Calculated properties

DFT-r2SCAN run on the fcc Cu(111) / 11 atomic planes of Ta-terminated rock-salt TaN(111) / fcc Cu(111) junction, listed from the bottom up, matched at 13:9:13 surface cells, strained by up to 1.5%, each crystal's close-packed rows turned from the last one's by 14° then 14°, the two leads aligned (remark: an idealized interface; a lower structure may exist) finished: interplanar separation across the lower Cu/TaN interface = 2.21 Å, shortest Cu–N interatomic distance at the lower Cu/TaN interface = 3.47 Å, shortest Cu–Ta interatomic distance at the lower Cu/TaN interface = 2.47 Å
DFT-r2SCAN run on structure with 2 atomic layers of bcc tungsten (110) sandwiched between fcc rhodium (111) leads, bottom-to-top order, 6:5:6 commensurate interface supercell (surface cells per layer), max. strain 2.6%, layer-to-layer twist of close-packed rows 19°, then 19°, top and bottom electrodes aligned (remark: an idealized interface) finished: d_interlayer (bottom Rh/W) = 2.24 Å, shortest Rh–W bond length between the bottom Rh and the W film = 2.44 Å
DFT-r2SCAN run on bcc W(110) / 3 atomic planes of Ta-terminated rock-salt TaN(111) / fcc Cu(111) junction, layers named in order from the bottom, domain matching 10:9:12 in surface cells, strain within 4.1%, close-packed rows offset in azimuth by 0° then 29° relative to the preceding layer (remark: an idealized interface) finished: interplanar separation across the lower W/TaN interface = 2.36 Å, shortest W–N interatomic distance at the lower W/TaN interface = 3.77 Å, shortest W–Ta interatomic distance at the lower W/TaN interface = 2.75 Å
DFT-r2SCAN run on bcc Mo(110)–hcp Ru(0001)–bcc Mo(110) double-interface system (Ru thickness: 2 atomic layers), layers named in order from the bottom, domain matching 14:15:14 in surface cells, strain within 1.8%, close-packed rows offset in azimuth by 11° then 11° relative to the preceding layer (remark: an idealized interface; a layer is distorted or partly rebuilt) finished: interface distance d_int between Ru and the top Mo = 2.23 Å, minimum Ru–Mo distance between the Ru and the top Mo = 2.41 Å
DFT-r2SCAN run on NiSi(010)/TaN(111)/NiSi(010) sandwich with MnP-type NiSi and 7 atomic planes of Ta-terminated rock-salt TaN, layers named in order from the bottom, domain matching 3:10:3 in surface cells, strain within 2.3%, close-packed rows offset in azimuth by 7° then 7° relative to the preceding layer (remark: an idealized interface; a lower structure may exist) finished: d_interlayer (TaN/top NiSi) = 2.10 Å, closest N-Si approach between the TaN and the upper NiSi = 3.38 Å, closest N-Ni approach between the TaN and the upper NiSi = 3.28 Å, closest Ta-Si approach between the TaN and the upper NiSi = 2.51 Å, closest Ta-Ni approach between the TaN and the upper NiSi = 2.56 Å
DFT-r2SCAN run on fcc Ir(111) / 4 atomic planes of CsCl-type NiAl(110) / fcc Ir(111) junction, listed from the bottom up, matched at 13:7:13 surface cells, strained by up to 1.8%, close-packed rows parallel, the two leads twinned (remark: an idealized interface) finished: upper-interface interlayer spacing, NiAl–Ir = 2.16 Å, closest Al-Ir approach between the NiAl and the upper Ir = 2.49 Å, closest Ni-Ir approach between the NiAl and the upper Ir = 2.54 Å
r²SCAN+rVV10 run on fcc Cu(111) / one sheet of graphene / fcc Cu(111) junction, listed from the bottom up, strained by up to 1.3%, close-packed rows parallel, the two leads aligned, taking the sheet's zigzag rows (remark: an idealized interface) finished: interlayer spacing (between the graphene and the upper Cu) = 3.23 Å, shortest C-Cu distance (between the graphene and the upper Cu) = 3.23 Å
DFT-r2SCAN run on bcc Mo(110) / 1 atomic plane of rock-salt TiN(001) / bcc Mo(110) junction, layers named in order from the bottom, domain matching 7:5:7 in surface cells, strain within 2.6%, close-packed rows offset in azimuth by 9° then 9° relative to the preceding layer (remark: an idealized interface; a layer is distorted or partly rebuilt) finished: interplanar separation across the lower Mo/TiN interface = 2.38 Å, shortest Mo–N interatomic distance at the lower Mo/TiN interface = 2.08 Å, shortest Mo–Ti interatomic distance at the lower Mo/TiN interface = 2.64 Å
DFT-r2SCAN run on Mo/TaN/Mo via interface, bcc Mo(110) on both sides, with 7 atomic planes of N-terminated rock-salt TaN(111), layers named in order from the bottom, domain matching 6:5:6 in surface cells, strain within 0.9%, close-packed rows offset in azimuth by 19° then 19° relative to the preceding layer (remark: an idealized interface) finished: upper-interface interlayer spacing, TaN–Mo = 1.69 Å, closest N-Mo approach between the TaN and the upper Mo = 2.03 Å, closest Ta-Mo approach between the TaN and the upper Mo = 2.80 Å
DFT-r2SCAN run on the rock-salt TiN(001) / fcc Ir(111) junction, listed from the bottom up, matched at 11:16 surface cells, strained by up to 1.8%, each crystal's close-packed rows turned from the last one's by 4° (remark: an idealized interface; a lower structure may exist) finished: interlayer spacing (between the lower TiN and the upper Ir) = 2.45 Å, minimum N-Ir distance between the bottom TiN layer and the top Ir layer = 2.14 Å, minimum Ti-Ir distance between the bottom TiN layer and the top Ir layer = 2.50 Å
DFT-r2SCAN run on C54 TiSi2(001) / 7 atomic planes of Ti-terminated rock-salt TiN(111) / C54 TiSi2(001) junction, bottom/middle/top, coincidence cell of 3:7:3 surface cells, strained by ≤ 3%, close-packed rows at 18° (middle vs bottom) and 18° (top vs middle), c > b > a (remark: an idealized interface) finished: interlayer distance between the lower TiSi2 and TiN = 2.27 Å, shortest Si–N interatomic distance at the lower TiSi2/TiN interface = 3.31 Å, shortest Si–Ti interatomic distance at the lower TiSi2/TiN interface = 2.47 Å, shortest Ti–N interatomic distance at the lower TiSi2/TiN interface = 3.61 Å, shortest Ti-Ti distance (between the lower TiSi2 and the TiN) = 2.67 Å
DFT-r2SCAN run on fcc Cu(111) / 1 atomic plane of bcc Mo(110) / fcc Cu(111) junction, bottom-to-top order, 10:8:10 commensurate interface supercell (surface cells per layer), max. strain 1.1%, layer-to-layer twist of close-packed rows 6°, then 6°, top and bottom electrodes aligned (remark: an idealized interface) finished: d_interlayer (bottom Cu/Mo) = 2.24 Å, shortest Cu–Mo bond length between the bottom Cu and the Mo film = 2.63 Å
DFT-r2SCAN run on Si-terminated fluorite NiSi2(111) / 4 atomic planes of hcp Ru(0001) / Si-terminated fluorite NiSi2(111) junction, bottom-to-top order, 7:13:7 commensurate interface supercell (surface cells per layer), max. strain 2.2%, layer-to-layer twist of close-packed rows 5°, then 5°, top and bottom electrodes aligned (remark: an idealized interface) finished: interlayer spacing (between the lower NiSi2 and the Ru) = 1.88 Å, shortest Si-Ru nearest-neighbor distance between the bottom NiSi2 and the Ru film = 2.26 Å, shortest Ni-Ru nearest-neighbor distance between the bottom NiSi2 and the Ru film = 2.76 Å
DFT-r2SCAN run on the CsCl-type NiAl(110) / 4 atomic planes of Mo2N (fcc metal with ordered N in half of its octahedral holes)(001) / CsCl-type NiAl(110) junction, listed from the bottom up, matched at 3:2:3 surface cells, strained by up to 3.2%, each crystal's close-packed rows turned from the last one's by 11° then 11° (remark: an idealized interface) finished: d_interlayer (Mo2N/top NiAl) = 2.32 Å, closest N-Al approach between the Mo2N and the upper NiAl = 2.07 Å, closest N-Ni approach between the Mo2N and the upper NiAl = 3.26 Å, closest Mo-Al approach between the Mo2N and the upper NiAl = 2.66 Å, closest Mo-Ni approach between the Mo2N and the upper NiAl = 2.58 Å
DFT-r2SCAN run on the hcp Ru(0001) / CrB-type HfAl(001) junction, listed from the bottom up, matched at 8:3 surface cells, strained by up to 2%, close-packed rows parallel (remark: an idealized interface) finished: interlayer spacing between the lower Ru and the upper HfAl = 2.20 Å, shortest interfacial Ru–Al bond length, lower Ru to upper HfAl = 2.42 Å, shortest interfacial Ru–Hf bond length, lower Ru to upper HfAl = 2.52 Å
DFT-r2SCAN run on bcc Mo(110) / L12 Al3Zr(111) junction, bottom-to-top order, commensurate at 12:3 surface unit cells, ≤2.9% strain, close-packed directions aligned (remark: an idealized interface) finished: interlayer spacing between the lower Mo and the upper Al3Zr = 2.30 Å, shortest interfacial Mo–Al bond length, lower Mo to upper Al3Zr = 2.65 Å, shortest interfacial Mo–Zr bond length, lower Mo to upper Al3Zr = 2.86 Å
DFT-r2SCAN run on hcp Ru(0001) / B20 RhSi(001) junction, lower crystal first, 14:4 ratio of surface cells, max. strain 0.5%, 9° between close-packed directions of adjacent crystals (remark: an idealized interface) finished: interlayer spacing between the lower Ru and the upper RhSi = 2.29 Å, shortest interfacial Ru–Si bond length, lower Ru to upper RhSi = 2.29 Å, shortest interfacial Ru–Rh bond length, lower Ru to upper RhSi = 2.71 Å
DFT-r2SCAN run on CsCl-type NiAl(110) / 4 atomic planes of hcp Ru(0001) / CsCl-type NiAl(110) junction, stack given from the bottom up, 7/13/7 in-plane cell matching, maximum strain 1.4%, parallel close-packed rows (remark: an idealized interface) finished: interlayer spacing (between the Ru and the upper NiAl) = 2.19 Å, smallest nearest-neighbour Ru–Al separation between ruthenium and the upper NiAl crystal = 2.54 Å, smallest nearest-neighbour Ru–Ni separation between ruthenium and the upper NiAl crystal = 2.55 Å
DFT-r2SCAN run on the fcc Rh(111) / Rh2Si-terminated MnP-type RhSi(101) junction, listed from the bottom up, matched at 12:3 surface cells, strained by up to 2.4%, close-packed rows parallel (remark: an idealized interface) finished: interlayer spacing between the lower Rh and the upper RhSi = 2.43 Å, shortest interfacial Rh–Si bond length, lower Rh to upper RhSi = 2.27 Å, shortest Rh-Rh distance (between the lower Rh and the upper RhSi) = 2.64 Å
DFT-r2SCAN run on rock-salt ZrN(001) / hcp Ru(0001) junction, lower crystal first, 3:5 ratio of surface cells, max. strain 1.1%, 14° between close-packed directions of adjacent crystals (remark: an idealized interface) finished: interlayer spacing (between the lower ZrN and the upper Ru) = 2.46 Å, minimum N-Ru distance between the bottom ZrN layer and the top Ru layer = 2.30 Å, minimum Zr-Ru distance between the bottom ZrN layer and the top Ru layer = 2.54 Å
DFT-r2SCAN run on structure with 4 atomic layers of bcc molybdenum (110) sandwiched between fcc iridium (111) leads, bottom-to-top order, 15:14:15 commensurate interface supercell (surface cells per layer), max. strain 1.4%, layer-to-layer twist of close-packed rows 11°, then 11°, top and bottom electrodes aligned (remark: an idealized interface) finished: interface distance d_int between Mo and the top Ir = 2.29 Å, minimum Mo–Ir distance between the Mo and the top Ir = 2.49 Å
DFT-r2SCAN run on bcc Mo(110) / Rh2Si-terminated MnP-type RhSi(101) junction, lower crystal first, 8:2 ratio of surface cells, max. strain 2.7%, 4° between close-packed directions of adjacent crystals (remark: an idealized interface) finished: interlayer spacing between the lower Mo and the upper RhSi = 2.31 Å, shortest interfacial Mo–Si bond length, lower Mo to upper RhSi = 2.71 Å, shortest interfacial Mo–Rh bond length, lower Mo to upper RhSi = 2.50 Å
DFT-r2SCAN run on the CsCl-type RuAl(110) / 11 atomic planes of Ta-terminated rock-salt TaN(111) / CsCl-type RuAl(110) junction, listed from the bottom up, matched at 8:12:8 surface cells, strained by up to 3%, each crystal's close-packed rows turned from the last one's by 7° then 7° (remark: an idealized interface; a layer is distorted or partly rebuilt) finished: d_interlayer (TaN/top RuAl) = 2.28 Å, closest N-Al approach between the TaN and the upper RuAl = 3.63 Å, closest N-Ru approach between the TaN and the upper RuAl = 3.50 Å, closest Ta-Al approach between the TaN and the upper RuAl = 2.73 Å, closest Ta-Ru approach between the TaN and the upper RuAl = 2.47 Å
DFT-r2SCAN run on the Mo2N (fcc metal with ordered N in half of its octahedral holes)(001) / bcc Mo(110) junction, listed from the bottom up, matched at 3:8 surface cells, strained by up to 2.4%, each crystal's close-packed rows turned from the last one's by 8° (remark: an idealized interface) finished: interlayer spacing (between the lower Mo2N and the upper Mo) = 2.28 Å, minimum N-Mo distance between the bottom Mo2N layer and the top Mo layer = 2.09 Å, shortest Mo-Mo distance (between the lower Mo2N and the upper Mo) = 2.49 Å
DFT-r2SCAN run on fcc Rh(111)/TaN(111)/fcc Rh(111) junction with 3 atomic layers of Ta-terminated rock-salt TaN, stacking sequence from the bottom, 4:3:4 surface-cell match, coherency strain at most 0.1%, relative azimuthal rotation of close-packed rows between neighbours 30° then 30°, twin relationship between the leads (remark: an idealized interface) finished: interplanar separation across the lower Rh/TaN interface = 2.16 Å, shortest Rh–N interatomic distance at the lower Rh/TaN interface = 3.51 Å, shortest Rh–Ta interatomic distance at the lower Rh/TaN interface = 2.41 Å
r²SCAN+rVV10 run on bcc W(110) / one sheet of graphene / fcc Cu(111) junction, layers listed bottom up, coincidence at 7:9:9 surface cells, strain ≤ 2.6%, successive twists 6° then 0° between close-packed directions, zigzag direction for the 2D sheet (remark: an idealized interface) finished: interlayer spacing (between the lower W and the graphene) = 2.38 Å, shortest W-C distance (between the lower W and the graphene) = 2.24 Å
DFT-r2SCAN run on structure with 4 atomic layers of bcc niobium (110) sandwiched between fcc iridium (111) leads, bottom-to-top order, 6:5:6 commensurate interface supercell (surface cells per layer), max. strain 0.8%, layer-to-layer twist of close-packed rows 19°, then 19°, top and bottom electrodes aligned (remark: an idealized interface) finished: d_interlayer (bottom Ir/Nb) = 2.31 Å, shortest Ir–Nb bond length between the bottom Ir and the Nb film = 2.51 Å
DFT-r2SCAN run on the L12 Al3Sc(111) / 7 atomic planes of N-terminated rock-salt TiN(111) / L12 Al3Sc(111) junction, listed from the bottom up, matched at 1:4:1 surface cells, strained by up to 2.3%, close-packed rows parallel, the two leads aligned (remark: an idealized interface) finished: interlayer distance between the lower Al3Sc and TiN = 1.14 Å, shortest Al–N interatomic distance at the lower Al3Sc/TiN interface = 1.99 Å, shortest Al–Ti interatomic distance at the lower Al3Sc/TiN interface = 2.95 Å, shortest Sc–N interatomic distance at the lower Al3Sc/TiN interface = 2.17 Å, shortest Sc–Ti interatomic distance at the lower Al3Sc/TiN interface = 3.09 Å
DFT-r2SCAN run on bcc Mo(110) / 3 atomic planes of O-terminated monoclinic MoO2(010) / bcc Mo(110) junction, layers named in order from the bottom, domain matching 12:3:12 in surface cells, strain within 2.8%, close-packed rows offset in azimuth by 12° then 12° relative to the preceding layer (remark: an idealized interface; a layer is distorted or partly rebuilt; a lower structure may exist) finished: interplanar separation across the lower Mo/MoO2 interface = 1.28 Å, shortest Mo–O interatomic distance at the lower Mo/MoO2 interface = 2.03 Å, shortest Mo-Mo distance (between the lower Mo and the MoO2) = 2.64 Å
DFT-r2SCAN run on bcc W(110) / 1 atomic plane of rock-salt TiN(001) / bcc W(110) junction, layers named in order from the bottom, domain matching 15:12:15 in surface cells, strain within 2.2%, close-packed rows offset in azimuth by 8° then 8° relative to the preceding layer (remark: an idealized interface; a layer is distorted or partly rebuilt; a lower structure may exist) finished: interplanar separation across the lower W/TiN interface = 2.40 Å, shortest W–N interatomic distance at the lower W/TiN interface = 2.04 Å, shortest W–Ti interatomic distance at the lower W/TiN interface = 2.69 Å
DFT-r2SCAN run on (110)/(110) interface of body-centered cubic tungsten and CsCl-type RuSi, lower crystal first, 11:6 ratio of surface cells, max. strain 2.1%, 9° between close-packed directions of adjacent crystals (remark: an idealized interface) finished: interlayer spacing between the lower W and the upper RuSi = 2.30 Å, shortest interfacial W–Si bond length, lower W to upper RuSi = 2.47 Å, shortest interfacial W–Ru bond length, lower W to upper RuSi = 2.57 Å
DFT-r2SCAN run on fcc Cu(111)–R-3m CaSi2(11-20) contact, lower crystal first, 12:1 ratio of surface cells, max. strain 1.4%, 1° between close-packed directions of adjacent crystals (remark: an idealized interface) finished: interlayer spacing between the lower Cu and the upper CaSi2 = 1.94 Å, shortest interfacial Cu–Si bond length, lower Cu to upper CaSi2 = 2.27 Å, shortest interfacial Cu–Ca bond length, lower Cu to upper CaSi2 = 2.70 Å